{"compound": "CuSn2Sb3", "space_group": "P3m1", "method": "r2SCAN+rVV10", "ΔE_f [eV per atom]": 0.09}
{"compound": "Sc5GeTe4", "space_group": "I4/m", "method": "DFT (r2SCAN)", "ΔE_f [eV per atom]": -1.27}
{"compound": "Fe5Co", "space_group": "P4/mmm", "method": "DFT (r2SCAN)", "ΔE_f [eV per atom]": -0.09}
{"compound": "CuGa5S8", "space_group": "C2", "method": "DFT (r2SCAN)", "ΔE_f [eV per atom]": -0.79}
{"compound": "InSbTe3", "space_group": "R3m", "method": "r2SCAN+rVV10", "ΔE_f [eV per atom]": -0.26}
{"compound": "SrGa(BO3)F2", "space_group": "P-62c", "method": "DFT (r2SCAN)", "ΔE_f [eV per atom]": -3.02}
{"compound": "otavite (CdCO3)", "space_group": "R-3c", "method": "r2SCAN+rVV10", "ΔE_f [eV per atom]": -1.55, "experimental value": "formation enthalpy -750.6 kJ/mol (otavite, 298 K)"}
{"compound": "Pd3Ag4", "space_group": "Immm", "method": "DFT (r2SCAN)", "ΔE_f [eV per atom]": -0.07}
{"compound": "BeAl2Te4", "space_group": "I-4", "method": "DFT (r2SCAN)", "ΔE_f [eV per atom]": -0.53}
{"compound": "Ba2TiS4", "space_group": "Pnma", "method": "r2SCAN+rVV10", "ΔE_f [eV per atom]": -2.14}
{"compound": "SrZnB2O5", "space_group": "C2", "method": "r2SCANh", "ΔE_f [eV per atom]": -2.64}
{"compound": "Fe5Sn", "space_group": "Cmmm", "method": "r2SCAN+rVV10", "ΔE_f [eV per atom]": 0.08}